Y₂Ni₂Zn (space group Immm); r²SCAN; density of states at the Fermi energy 0.59 per eV per atom